{"compound": "tetragonal Sn(100)/monoclinic Ta2O5(100) interface", "method": "r2SCAN+rVV10", "remark": "this method failed a lab check: work of separation", "ideal work of separation (W_sep) [J m-2]": 0.46}
{"compound": "rhombohedral Pt3Te4(0001)/rhombohedral RbTbSe2(10-14) interface", "method": "r2SCAN+rVV10", "closest atomic contact across the interface [Å]": 3.25, "interface dipole Δ [eV]": 0.71}
{"compound": "P-3m1 SrMg2Sb2(10-11) on P63/m Si3N4(10-10)", "method": "r2SCAN+rVV10 with HSE06 band edges", "VBM of the film relative to the substrate [eV]": 2.27, "CBM of the film relative to the substrate [eV]": -2.23}
{"compound": "tetragonal BaSrTi2O6(110) [perovskite (100)]/orthorhombic K2PtS2(011) interface", "method": "r2SCAN+rVV10 with HSE06 band edges", "VBM of the film relative to the substrate [eV]": -2.43, "CBM of the film relative to the substrate [eV]": -1.53}
{"compound": "hexagonal CaP(10-10)/trigonal Ho2O2Se(01-11) interface", "method": "r2SCAN+rVV10 with HSE06 band edges", "remark": "4f levels left out", "VBM of the film relative to the substrate [eV]": 1.38, "CBM of the film relative to the substrate [eV]": -0.56}
{"compound": "tetragonal ZnSnP2(100)/cubic ZnSe(100) interface, fit 2", "method": "HSE06", "remark": "not checked against measurements", "VBM of the film relative to the substrate [eV]": 0.24, "CBM of the film relative to the substrate [eV]": -0.39}
{"compound": "α-Ga(001)/trigonal MgBr2(0001)", "method": "r2SCAN+rVV10 with HSE06 band edges", "remark": "this method failed a lab check: a barrier's change between two metals on one substrate", "n-type SBH [eV]": 1.56, "p-type SBH [eV]": 3.90}
{"compound": "film of PtGe on AlGaSb2(001)", "method": "r2SCAN with HSE06 band edges", "remark": "this method failed a lab check: a barrier's change between two contacts on one III–V crystal; this method failed a lab check: a barrier's change between two nitrides or other such compounds on Si or Ge", "n-type SBH [eV]": 0.53, "p-type SBH [eV]": 0.32}
{"compound": "film of WGe2 on BP(001)", "method": "r2SCAN with HSE06 band edges", "remark": "this method failed a lab check: a barrier's change between two contacts on one III–V crystal; this method failed a lab check: a barrier's change between two nitrides or other such compounds on Si or Ge", "n-type SBH [eV]": 1.67, "p-type SBH [eV]": 0.28}
{"compound": "Pnnm NiSb2(010) on I-4 Cu2ZnSnS4(001)", "method": "r2SCAN+rVV10", "remark": "this method failed a lab check: work of separation", "ideal work of separation (W_sep) [J m-2]": 0.92}
{"compound": "tetragonal TaO2(100)/tetragonal ThOTe(001) interface", "method": "r2SCAN+rVV10", "remark": "this method failed a lab check: work of separation", "ideal work of separation (W_sep) [J m-2]": 0.23}
{"compound": "Ir(111) on top of Sn-terminated Ti2SnC(0001) (211 MAX type)", "method": "r2SCAN+rVV10", "remark": "this method failed its lab check", "separation work [J m-2]": 3.65, "metal–substrate work of adhesion Wa (not exceeding 2σ_metal) [J m-2]": 3.65, "contact angle θ [°]": 75}
{"compound": "film of ScIn3 on AlN(10-10)", "method": "r2SCAN with HSE06 band edges", "remark": "this method failed its lab check", "n-type SBH [eV]": 2.10, "p-type SBH [eV]": 3.50}
{"compound": "a-HfSiO4–largely disordered Zr3Ru interface, with 2 O/nm² at the interface", "method": "r2SCAN", "remark": "a learned potential made the glass", "workfunction of the detached gate metal [eV]": 3.439, "unrelaxed Wad [J m-2]": 2.936}
{"compound": "P-4m2 Si3Ge(112) [diamond structure (110)] on P63mc GaN(11-20)", "method": "r2SCAN+rVV10 with HSE06 band edges", "VBM of the film relative to the substrate [eV]": 1.93, "CBM of the film relative to the substrate [eV]": -0.45}
{"compound": "crystalline NbYC2 on amorphous HfO2 with 2 O/nm² between them", "method": "r2SCAN with HSE06 band edges", "remark": "a learned potential made the glass; doubtful", "p-type SBH [eV]": 4.517}